tetragonal scheelite BiVO4 in I41/a, Pb substituting for Bi, 1 in 4 by DFT (r2SCAN) (remark: doubtful: it includes the strain energy of another functional's geometry) -> ΔE_sub 1.15 eV
hexagonal Ga4YLi in No. 187, Hf-for-Y substitution (Hf_Y), 16.7% Hf doping by rev-vdW-DF2 (remark: doubtful) -> mean density of states in a window of roughly ±0.4 eV centred on EF 0.182 states/eV per atom
rhombohedral lutetium orthoaluminate (LuAlO3) in No. 161 by DFT (PBE) -> low-frequency dielectric constant 18.5 [measured: LuAlO3 (orthorhombic, Pnma): static permittivity 12 (film, accumulation capacitance)]
monoclinic HgCd3SeTe3 in No. 8 by DFT (PBE) -> formation energy per atom -0.40 eV/atom
monoclinic Nb2PdS6 in No. 12, atomically thin sheet, 1 monolayer by PET-MAD-S 1.6 (machine-learned potential) (remark: doubtful: it includes the strain energy of another functional's geometry) -> formation energy per atom -0.96 eV/atom
rhombohedral CdSnTe2 (11-20) in No. 166, thickness t = 8.6 Å by DFT-LDA -> surface formation energy 0.40 J/m²
orthorhombic VTiSi4 (110) in No. 22, thickness t = 4.1 Å by DFT (PBE) -> average distance from each atom to its closest neighbor 2.497 angstrom, slab thickness between the outermost nuclei 2.348 angstrom, separation of the closest pair of atoms 2.445 angstrom
rhombohedral NaNCO (11-20) in No. 160, thickness t = 5.2 Å by HSE06@PBE -> ionization potential (IP) 6.92 eV
Mo2C in Pbcn by DFT (PBEsol) -> mean atomic volume 12.2 Å³/atom
rocksalt niobium(IV) carbide (001) in No. 225, thickness t = 6.7 Å by DFT (PBE) -> vacuum work function 3.52 eV [measured: NbC (Fm-3m): work function 4.02 eV (298 K)]
alpha-elemental boron (0001) in No. 166, thickness t = 8.3 Å by TPSS -> vacuum work function 4.84 eV [measured: B (phase not stated): work function 4.45 eV (relatively uncertain value, thermionic emission)]
triclinic TeSe5 in No. 1, neutral Te-on-Se antisite defect (Te_Se) (site 2 of 6), supercell size: 36 atoms, chemical potential limit: Te-rich by PBE+D3 (remark: doubtful: it includes the strain energy of another functional's geometry) -> E_form 0.15 eV